protonolysis reaction Al(CH3)2Cl + (CH3)3CNH2 → Al((CH3)3CNH)(CH3)Cl + CH4 in the gas phase | ωB97X-D3(BJ) | change in entropy from reactants to products at 298 K and 1 bar: -44.9 J/(mol K) | reaction zero-point energy change ΔE_ZPE: -0.2 kJ/mol
Al1 C1 Ti2 (space group P6_3/mmc, no. 194), Au_Ti defect | RPBE on r2SCAN geometries (remark: not checked against measurements) | defect formation energy of dissolved Au, chemical potentials fixed by bulk Au and bulk Ti: 3.04 eV